Relaxed structures from a DFT study of a free-standing 0.93 nm diameter [100] nanowire of W2N (I41/amd); 24 atoms per repeat

They can include metastable forms, forms that only their symmetry keeps from distorting, and reference structures, such as a clean host or a free molecule. Many lattices were held, and may come from another functional.

A wire (8 N and 16 W atoms), relaxed in PBEsol:
24
Lattice="4.2964 0 0 0 19.9 0 0 -9.95 17.2339" pbc="T F F"
N 2.148 3.937 5.303
N 2.148 8.058 5.569
W 0 4.033 5.664
W 2.148 6.019 5.812
W 0 7.922 5.773
W 2.148 1.994 6.051
W 0 6.056 7.437
W 0 1.952 7.552
W 2.148 3.867 7.613
N 0 3.96 7.679
W 2.148 8.099 7.707
N 0 8.443 7.682
W 2.148 1.851 9.527
N 0 1.507 9.552
N 0 5.99 9.555
W 2.148 6.083 9.621
W 0 7.998 9.682
W 0 3.894 9.797
W 2.148 7.956 11.183
W 2.148 3.931 11.422
W 0 2.028 11.461
W 0 5.917 11.569
N 2.148 1.892 11.665
N 2.148 6.013 11.931

A wire (8 N and 16 W atoms), relaxed in r2SCAN:
24
Lattice="4.2964 0 0 0 19.9 0 0 -9.95 17.2339" pbc="T F F"
N 2.147 3.939 5.271
N 2.147 8.071 5.556
W 4.296 4.009 5.663
W 2.148 6.018 5.807
W 4.296 7.916 5.777
W 2.148 1.977 6.015
W 0 6.041 7.412
W 0 1.9 7.521
W 2.148 3.805 7.617
N 0 3.917 7.695
W 2.148 8.111 7.713
N 4.296 8.481 7.694
N 0 1.469 9.54
W 2.149 1.839 9.521
N 0 6.033 9.539
W 2.148 6.145 9.617
W 0 8.05 9.713
W 0 3.909 9.822
W 2.148 7.973 11.22
W 2.148 3.932 11.427
W 0.001 2.034 11.457
W 0.001 5.941 11.571
N 2.149 1.879 11.678
N 2.149 6.011 11.963
